DFT results

r2SCAN+rVV10 run on Cs2ErInBr2Cl4 (P4/mnc) (remark: 4f moments left out) finished: magnetic moment per atom = 0.00 μ_B/atom
r2SCAN+rVV10 run on nickel cobalt sulfide NiCoS2 (P3m1) finished: magnetic moment per atom = 0.00 μ_B/atom
r2SCAN+rVV10 run on GeSe3S (P1) finished: magnetic moment per atom = 0.00 μ_B/atom
r2SCAN+rVV10 run on ordered In0.25Ga0.75Sb (C2) finished: magnetic moment per atom = 0.00 μ_B/atom
r²SCAN run on Y3MoN5 (P4/nmm) finished: magnetic moment per atom = 0.00 μ_B/atom
PBEsol run on Fe-Ni-Be compound Fe5Ni2Be6 (R-3m) finished: magnetic moment per atom = 0.65 μ_B/atom
r2SCAN+rVV10 run on Rb-Sr-Au-Bi compound Rb2Sr2Au3Bi (R-3m) finished: magnetic moment per atom = 0.00 μ_B/atom
r2SCAN+U run on copper molybdenum fluoride CuMoF5 (C2/c) finished: magnetic moment per atom = 0.00 μ_B/atom
r2SCAN+U run on manganese iron scandium oxide MnFe3Sc4O12 (P31m) (remark: the magnetic order is undecided) finished: magnetic moment per atom = 0.00 μ_B/atom
r²SCAN run on NaAl(SeO4)2 (C2/m) finished: magnetic moment per atom = 0.00 μ_B/atom
r²SCAN run on barium ruthenium niobium oxide Ba3RuNb4O15 (P4/mbm) finished: magnetic moment per atom = 0.00 μ_B/atom
r2SCAN+U+rVV10 run on ordered MoOBr0.5Cl2.5 (Pc) (remark: the magnetic order is undecided) finished: magnetic moment per atom = 0.20 μ_B/atom
r²SCAN run on gold aluminum silicide AuAlSi2 (P3m1) finished: magnetic moment per atom = 0.00 μ_B/atom
r2SCAN+rVV10 run on Sn(OH)Br (Pnma) finished: magnetic moment per atom = 0.00 μ_B/atom
r2SCAN0 run on calcium lanthanum samarium oxide Ca11La3Sm2O14 (P4/mmm) (remark: 4f moments left out) finished: magnetic moment per atom = 0.00 μ_B/atom
r²SCAN run on Nb-In-Sn compound NbInSn (Ama2) finished: magnetic moment per atom = 0.00 μ_B/atom